hybrid DFT (HSE06) run on ZnTi2N, (10-10)-oriented film, roughly 13 Å in thickness, outermost Ti sites occupied by Hf finished: computed energy band gap = 0.00 eV
hybrid DFT (HSE06) run on ZnLiKTe2 in C2/m, (110) surface, 8.3 Å thick finished: computed energy band gap = 2.84 eV